Relaxed structures from a DFT study of As on Al's site at the Al core of the 30° Shockley partial in AlAs (F-43m)

They can include metastable forms and reference structures, such as a clean host or a free molecule. Learned potentials proposed many of the starting structures, and made any amorphous part.

The host alone in the dipole's cell (288 Al and 288 As atoms), relaxed in r2SCAN:
576
Lattice="21.4726 -19.6914 0.9582 20.3661 19.6914 -0.876 0 0 16.0645" pbc="T T T"
As 12.513 9.421 -0.377
Al 14.851 10.232 -0.254
Al 28.768 10.235 -0.314
As 17.217 6.142 -0.206
As 24.186 6.131 -0.177
Al 26.498 6.945 -0.232
Al 19.542 6.952 -0.173
As 19.514 9.41 -0.187
As 26.465 9.402 -0.235
Al 21.835 10.223 -0.182
As 14.877 12.694 -0.228
Al 17.21 13.511 -0.153
Al 24.149 13.498 -0.177
Al 24.257 3.674 -0.12
As 21.835 12.682 -0.146
As 17.276 15.97 -0.064
As 24.171 15.958 -0.099
Al 15.238 0.417 0.038
Al 22.067 0.399 0.027
Al 19.609 16.806 -0.041
As 12.993 -0.46 0.126
Al 26.908 -2.862 0.223
Al 13.015 -2.924 0.28
As 29.342 -6.951 0.382
As 31.692 -3.597 0.37
Al 10.744 -6.309 0.465
Al 31.671 -6.081 0.473
As 10.778 -3.897 0.471
As 8.401 -7.014 0.593
Al 6.102 -2.9 0.711
Al 34.047 -2.818 0.827
As 6.151 -0.426 0.851
Al 3.911 0.445 0.958
As 41.281 -0.422 1.065
Al 38.98 0.411 1.129
As 34.212 -0.375 1.226
As 4.237 2.888 1.207
Al 6.596 3.689 1.273
As 6.654 6.149 1.373
Al 34.545 3.749 1.476
As 34.585 6.199 1.512
As 32.237 3.021 1.634
Al 9 6.938 1.554
Al 11.347 10.269 1.609
As 11.44 2.821 1.664
As 13.707 6.141 1.708
Al 29.954 7.007 1.657
As 29.938 9.453 1.676
As 9.598 -0.614 1.757
Al 13.763 3.682 1.783
Al 27.724 3.681 1.827
As 20.707 6.133 1.842
As 27.663 6.142 1.769
Al 23.025 6.947 1.832
Al 16.039 6.956 1.789
As 16.022 9.416 1.766
As 22.993 9.405 1.822
Al 18.351 10.229 1.82
Al 25.308 10.217 1.782
As 25.299 12.674 1.814
As 30.08 -0.429 1.918
As 18.457 2.862 1.891
As 25.42 2.858 1.893
Al 20.776 3.676 1.902
As 18.365 12.69 1.856
Al 20.688 13.509 1.873
Al 23.059 16.804 1.936
As 23.255 -0.422 2.037
Al 25.561 0.401 2.003
As 20.741 15.97 1.96
As 16.304 -0.414 2.101
Al 11.787 0.406 2.054
Al 18.608 0.409 2.053
As 18.76 -16.817 2.208
Al 21.074 -15.986 2.17
As 21.143 -13.526 2.247
As 21.079 -3.692 2.18
Al 16.438 -2.872 2.21
Al 23.397 -2.876 2.182
Al 16.527 -12.69 2.308
Al 23.466 -12.707 2.255
As 16.531 -10.234 2.332
As 23.491 -10.246 2.282
Al 18.844 -9.421 2.286
Al 25.818 -9.43 2.325
As 18.822 -6.964 2.268
As 25.811 -6.97 2.296
Al 21.139 -6.149 2.25
As 14.139 -3.706 2.308
As 28.098 -3.689 2.271
Al 30.421 -2.83 2.306
Al 32.213 0.668 2.302
Al 14.18 -6.166 2.351
Al 28.14 -6.147 2.366
Al 9.564 -3.016 2.397
As 30.496 -10.275 2.468
Al 11.894 -9.452 2.465
As 11.88 -7.003 2.497
As 32.84 -6.944 2.513
Al 7.24 -6.206 2.613
Al 35.184 -6.157 2.728
As 7.254 -3.755 2.669
Al 7.501 0.417 2.737
As 35.241 -3.697 2.815
Al 37.595 -2.885 2.91
As 2.843 -0.423 2.975
Al 0.551 0.42 3.034
As 37.82 -0.43 3.115
Al 35.518 0.373 3.215
As 7.819 2.827 3.266
As 35.665 2.856 3.444
Al 33.432 6.995 3.54
Al 10.188 3.594 3.606
As 10.182 6.078 3.591
As 12.513 9.419 3.64
Al 31.143 3.823 3.675
As 31.102 6.257 3.662
Al 12.511 6.943 3.694
Al 28.779 10.245 3.699
As 14.943 2.858 3.831
As 28.887 2.859 3.824
As 17.212 6.134 3.812
As 24.191 6.135 3.837
Al 19.539 6.949 3.844
Al 26.503 6.957 3.781
As 19.515 9.408 3.829
As 26.471 9.414 3.78
Al 14.848 10.236 3.763
Al 21.837 10.226 3.834
As 14.869 12.701 3.791
Al 24.164 13.509 3.839
As 21.947 2.857 3.919
Al 17.276 3.676 3.881
Al 24.256 3.677 3.893
As 21.847 12.688 3.869
Al 17.203 13.512 3.866
As 24.218 15.974 3.914
As 26.688 -0.422 4.045
Al 22.094 0.402 4.034
Al 28.992 0.381 3.963
As 17.259 15.971 3.962
Al 19.589 16.804 3.979
As 19.794 -0.419 4.053
Al 15.083 0.41 4.076
As 22.223 -16.81 4.172
Al 17.601 -15.995 4.231
Al 24.552 -15.981 4.181
As 17.607 -3.696 4.213
As 24.574 -3.697 4.213
Al 19.914 -2.874 4.179
Al 26.897 -2.869 4.246
As 12.746 -0.427 4.19
As 17.668 -13.529 4.3
As 24.627 -13.521 4.266
Al 19.983 -12.706 4.263
Al 26.96 -12.706 4.33
As 20.001 -10.244 4.291
As 26.996 -10.241 4.346
Al 22.321 -9.427 4.287
As 15.354 -6.975 4.343
As 22.306 -6.967 4.267
Al 17.662 -6.152 4.278
Al 24.631 -6.154 4.29
Al 12.957 -2.882 4.301
As 13.069 -10.253 4.442
Al 15.375 -9.429 4.352
As 29.345 -6.946 4.398
As 31.707 -3.588 4.381
Al 29.331 -9.422 4.451
Al 10.689 -6.149 4.489
Al 31.676 -6.076 4.487
As 10.645 -3.657 4.501
As 8.394 -6.993 4.608
Al 6.174 -2.898 4.723
Al 34.085 -2.849 4.829
As 6.437 -0.432 4.817
Al 4.096 0.414 4.944
Al 32.283 0.667 4.891
As 41.214 -0.423 5.095
Al 38.918 0.413 5.166
As 4.267 2.871 5.214
As 34.423 -0.442 5.26
Al 6.614 3.679 5.272
As 6.663 6.143 5.377
Al 34.568 3.754 5.477
As 34.593 6.203 5.53
Al 9.004 6.938 5.563
Al 11.346 10.27 5.623
As 11.396 2.791 5.705
As 32.28 2.999 5.654
As 13.694 6.122 5.728
Al 29.949 7.016 5.687
As 29.935 9.46 5.696
Al 13.74 3.657 5.809
Al 27.714 3.685 5.816
As 27.658 6.146 5.782
Al 16.031 6.946 5.805
Al 23.027 6.945 5.846
As 16.019 9.408 5.78
As 22.992 9.402 5.838
Al 18.349 10.225 5.834
Al 25.307 10.213 5.799
As 25.294 12.668 5.836
As 18.463 2.862 5.904
As 25.411 2.858 5.906
Al 20.781 3.676 5.917
As 20.709 6.133 5.857
As 18.367 12.685 5.868
Al 20.69 13.509 5.884
Al 23.065 16.809 5.937
As 30.277 -0.363 5.961
Al 18.622 0.408 6.036
Al 25.528 0.401 6.034
As 20.746 15.97 5.965
As 16.325 -0.421 6.053
As 23.231 -0.425 6.065
As 18.745 -16.815 6.226
Al 21.063 -15.985 6.188
As 21.076 -3.693 6.203
Al 16.438 -2.877 6.209
Al 23.392 -2.878 6.202
As 21.139 -13.524 6.264
Al 16.532 -12.687 6.324
Al 23.461 -12.699 6.272
As 23.492 -10.238 6.298
Al 18.845 -9.42 6.305
Al 25.821 -9.422 6.343
As 18.821 -6.963 6.29
As 25.82 -6.96 6.312
Al 21.137 -6.15 6.27
As 14.14 -3.714 6.285
As 28.123 -3.667 6.283
Al 30.452 -2.794 6.318
Al 11.656 0.391 6.272
As 16.532 -10.232 6.354
Al 11.893 -9.456 6.448
As 11.882 -7.009 6.443
Al 14.185 -6.171 6.35
Al 28.151 -6.131 6.381
As 30.497 -10.276 6.481
As 32.837 -6.943 6.53
Al 7.235 -6.218 6.641
Al 9.536 -3.012 6.634
As 7.231 -3.771 6.723
Al 35.18 -6.155 6.754
As 35.227 -3.695 6.858
Al 37.579 -2.878 6.938
As 2.872 -0.415 6.919
Al 0.573 0.42 7.002
Al 7.368 0.442 6.96
As 37.769 -0.419 7.174
As 9.54 -0.605 7.256
Al 35.468 0.434 7.304
As 7.78 2.861 7.303
As 35.664 2.893 7.473
Al 10.165 3.612 7.636
As 10.173 6.091 7.609
Al 33.426 7.003 7.555
Al 31.121 3.759 7.666
As 31.111 6.211 7.668
Al 12.508 6.946 7.71
As 12.513 9.421 7.655
Al 28.769 10.235 7.719
As 14.966 2.86 7.844
As 28.854 2.884 7.83
As 17.217 6.142 7.827
Al 26.498 6.945 7.8
As 19.514 9.41 7.846
As 26.465 9.402 7.797
Al 14.851 10.232 7.778
As 14.877 12.694 7.804
Al 29.028 0.434 7.913
As 21.945 2.855 7.938
Al 17.286 3.688 7.893
Al 24.257 3.674 7.912
As 24.186 6.131 7.856
Al 19.542 6.952 7.859
Al 21.835 10.223 7.85
As 21.835 12.682 7.887
Al 17.21 13.511 7.879
Al 24.149 13.498 7.856
As 24.171 15.958 7.933
As 26.726 -0.412 8.032
As 17.276 15.97 7.969
Al 19.608 16.806 7.991
As 19.758 -0.416 8.078
Al 15.238 0.417 8.07
Al 22.067 0.399 8.059
As 22.229 -16.811 8.178
Al 24.56 -15.983 8.184
As 17.589 -3.69 8.232
As 24.584 -3.691 8.226
Al 19.9 -2.872 8.197
As 12.993 -0.46 8.158
Al 17.607 -15.988 8.255
As 17.671 -13.524 8.32
As 24.63 -13.524 8.273
Al 19.985 -12.704 8.282
Al 26.965 -12.716 8.339
As 20.005 -10.243 8.308
Al 22.324 -9.425 8.305
As 22.311 -6.965 8.283
Al 17.651 -6.149 8.296
Al 24.635 -6.149 8.305
Al 13.015 -2.924 8.313
Al 26.908 -2.862 8.255
As 26.996 -10.249 8.36
Al 15.363 -9.425 8.37
As 15.338 -6.967 8.362
As 29.342 -6.951 8.415
As 31.692 -3.597 8.402
As 13.049 -10.232 8.458
Al 29.33 -9.427 8.466
Al 10.744 -6.309 8.497
Al 31.671 -6.081 8.505
As 10.778 -3.897 8.503
As 8.401 -7.014 8.625
Al 6.102 -2.9 8.744
Al 34.047 -2.819 8.859
As 6.151 -0.427 8.883
Al 3.911 0.445 8.99
As 41.281 -0.422 9.097
Al 38.98 0.411 9.162
As 4.237 2.888 9.239
As 34.212 -0.375 9.258
Al 6.596 3.689 9.305
As 6.654 6.15 9.405
Al 34.545 3.749 9.508
As 34.585 6.199 9.544
Al 9 6.938 9.586
Al 11.347 10.269 9.641
As 11.44 2.821 9.697
As 32.237 3.02 9.666
As 13.707 6.141 9.74
Al 29.954 7.006 9.689
As 29.938 9.453 9.708
As 9.597 -0.614 9.789
Al 13.763 3.682 9.816
As 27.663 6.142 9.802
Al 16.039 6.956 9.822
As 16.022 9.416 9.798
Al 25.308 10.217 9.814
As 25.299 12.674 9.847
As 18.457 2.862 9.923
As 25.42 2.858 9.925
Al 20.776 3.676 9.934
Al 27.724 3.681 9.859
As 20.707 6.133 9.874
Al 23.025 6.947 9.864
As 22.993 9.404 9.854
Al 18.351 10.229 9.852
As 18.365 12.69 9.889
Al 20.688 13.509 9.905
As 30.08 -0.429 9.95
Al 25.561 0.401 10.035
As 20.741 15.97 9.992
Al 23.059 16.804 9.969
As 16.304 -0.414 10.133
As 23.254 -0.422 10.069
Al 11.787 0.406 10.086
Al 18.608 0.409 10.085
As 18.76 -16.817 10.241
Al 21.074 -15.986 10.202
As 21.079 -3.692 10.212
Al 16.438 -2.872 10.242
Al 23.397 -2.876 10.215
As 21.143 -13.526 10.279
Al 16.527 -12.69 10.34
Al 23.466 -12.707 10.287
As 23.491 -10.246 10.315
Al 18.844 -9.421 10.318
As 18.822 -6.964 10.3
As 25.811 -6.97 10.328
Al 21.139 -6.149 10.282
As 14.139 -3.706 10.341
As 28.098 -3.689 10.303
Al 30.421 -2.83 10.338
Al 32.213 0.668 10.334
As 16.531 -10.234 10.365
Al 25.818 -9.43 10.358
Al 14.18 -6.166 10.383
Al 28.14 -6.147 10.398
Al 9.564 -3.016 10.429
As 30.496 -10.275 10.5
Al 11.894 -9.453 10.497
As 11.88 -7.003 10.529
As 32.84 -6.944 10.545
Al 7.24 -6.207 10.645
As 7.254 -3.755 10.701
Al 35.184 -6.157 10.76
As 35.241 -3.697 10.848
Al 7.501 0.417 10.769
Al 37.594 -2.885 10.943
As 2.843 -0.423 11.007
As 37.82 -0.43 11.147
Al 0.551 0.42 11.066
Al 35.517 0.373 11.247
As 7.819 2.827 11.298
As 35.665 2.856 11.477
Al 10.188 3.594 11.638
As 10.182 6.078 11.623
Al 33.432 6.995 11.573
Al 31.143 3.823 11.707
As 31.102 6.257 11.694
Al 12.511 6.943 11.726
As 12.513 9.419 11.672
Al 28.779 10.244 11.731
As 17.212 6.134 11.844
Al 26.503 6.957 11.813
As 26.471 9.414 11.812
Al 14.848 10.236 11.795
As 14.869 12.701 11.823
As 14.943 2.858 11.863
As 28.888 2.859 11.856
Al 17.276 3.676 11.913
Al 24.256 3.677 11.925
As 24.191 6.135 11.87
Al 19.539 6.949 11.876
As 19.515 9.408 11.861
Al 21.837 10.226 11.867
As 21.847 12.688 11.901
Al 17.203 13.512 11.899
Al 24.164 13.509 11.871
As 24.218 15.974 11.946
Al 28.992 0.381 11.995
As 21.948 2.857 11.951
As 17.259 15.971 11.994
Al 19.589 16.804 12.011
As 19.794 -0.419 12.086
As 26.688 -0.422 12.077
Al 15.083 0.41 12.108
Al 22.094 0.402 12.066
As 22.223 -16.81 12.204
Al 24.552 -15.981 12.213
As 17.607 -3.696 12.246
As 24.575 -3.697 12.245
Al 19.914 -2.874 12.212
As 12.746 -0.427 12.223
Al 17.6 -15.995 12.263
As 17.668 -13.529 12.333
As 24.627 -13.522 12.299
Al 19.982 -12.706 12.295
As 20.001 -10.244 12.324
Al 22.321 -9.427 12.319
As 22.306 -6.967 12.299
Al 17.662 -6.153 12.311
Al 24.631 -6.154 12.323
Al 12.957 -2.882 12.333
Al 26.897 -2.869 12.278
Al 26.96 -12.706 12.362
As 26.996 -10.241 12.379
Al 15.375 -9.429 12.385
As 15.354 -6.975 12.375
As 29.345 -6.946 12.43
As 31.707 -3.588 12.414
As 13.069 -10.254 12.474
Al 29.331 -9.422 12.484
Al 10.689 -6.149 12.521
Al 31.676 -6.076 12.519
As 10.645 -3.657 12.534
As 8.394 -6.993 12.641
Al 6.174 -2.898 12.755
As 6.437 -0.432 12.849
Al 34.085 -2.85 12.862
Al 32.283 0.667 12.923
Al 4.096 0.414 12.976
As 41.214 -0.423 13.127
Al 38.918 0.413 13.198
As 4.267 2.871 13.246
As 34.423 -0.442 13.292
Al 6.614 3.679 13.304
As 6.663 6.143 13.41
Al 34.568 3.754 13.509
As 34.593 6.203 13.563
Al 9.004 6.938 13.595
As 11.396 2.791 13.738
As 32.28 2.998 13.686
Al 29.949 7.016 13.719
As 29.935 9.46 13.728
Al 11.347 10.27 13.656
Al 13.74 3.657 13.841
Al 27.714 3.685 13.848
As 13.694 6.122 13.76
As 27.658 6.146 13.815
Al 16.031 6.946 13.837
As 16.019 9.408 13.812
Al 25.307 10.213 13.831
As 18.463 2.862 13.936
As 25.412 2.858 13.938
Al 20.781 3.676 13.949
As 20.709 6.133 13.889
Al 23.027 6.945 13.878
As 22.992 9.402 13.87
Al 18.349 10.225 13.866
As 18.367 12.685 13.9
As 25.294 12.668 13.868
Al 20.69 13.509 13.917
As 30.277 -0.363 13.993
As 20.746 15.97 13.997
Al 23.065 16.809 13.969
As 16.325 -0.421 14.086
As 23.231 -0.425 14.098
Al 18.622 0.408 14.069
Al 25.528 0.401 14.066
Al 21.063 -15.984 14.22
As 21.076 -3.693 14.235
Al 16.438 -2.877 14.241
Al 23.392 -2.878 14.234
As 18.745 -16.815 14.258
As 21.139 -13.524 14.296
Al 23.461 -12.699 14.305
As 23.492 -10.238 14.331
Al 18.845 -9.42 14.337
As 18.821 -6.963 14.323
As 25.82 -6.96 14.345
Al 21.137 -6.15 14.302
As 14.14 -3.714 14.318
As 28.123 -3.667 14.316
Al 11.656 0.391 14.305
Al 16.532 -12.687 14.356
As 16.532 -10.232 14.387
Al 25.821 -9.422 14.376
Al 14.185 -6.172 14.383
Al 28.151 -6.131 14.414
Al 30.452 -2.794 14.351
As 30.497 -10.276 14.514
Al 11.893 -9.456 14.48
As 11.882 -7.009 14.476
As 32.837 -6.943 14.562
Al 7.235 -6.218 14.673
Al 9.536 -3.012 14.666
Al 35.18 -6.155 14.787
As 7.231 -3.771 14.756
As 35.228 -3.695 14.89
Al 37.579 -2.877 14.971
As 2.872 -0.415 14.952
Al 0.573 0.42 15.034
Al 7.368 0.442 14.992
As 37.769 -0.419 15.207
As 9.54 -0.605 15.289
Al 35.468 0.434 15.336
As 7.78 2.861 15.336
As 35.665 2.893 15.505
As 10.173 6.091 15.641
Al 33.426 7.003 15.587
Al 10.165 3.612 15.668
Al 31.121 3.759 15.698
As 31.111 6.211 15.7
Al 12.508 6.946 15.742
Al 29.028 0.434 15.945
As 14.966 2.86 15.876
As 28.854 2.884 15.862
Al 17.286 3.688 15.925
As 21.945 2.855 15.97
As 19.758 -0.416 16.11
As 26.727 -0.412 16.064
As 22.229 -16.811 16.211
Al 24.56 -15.983 16.217
Al 19.9 -2.872 16.229
Al 17.607 -15.988 16.287
As 24.63 -13.524 16.305
Al 19.985 -12.703 16.314
As 20.005 -10.243 16.34
Al 22.324 -9.425 16.337
As 22.311 -6.965 16.315
Al 17.651 -6.149 16.328
Al 24.635 -6.149 16.338
As 17.589 -3.69 16.264
As 24.584 -3.691 16.259
As 17.671 -13.524 16.352
Al 26.965 -12.716 16.372
As 26.996 -10.249 16.392
Al 15.363 -9.425 16.402
As 15.338 -6.967 16.394
As 13.049 -10.232 16.49
Al 29.33 -9.427 16.498
